Simulation summary

hexagonal CsTi3InSn4 (P6/mmm, no. 191) by r2SCAN+rVV10 (remark: the magnetic order is undecided) → maximum local magnetic moment 0.61 μB, magnetic polarization J 0.00 T, abs(P(EF)) 0.00 %, min(E_non-FM) − EFM -2 meV per magnetic atom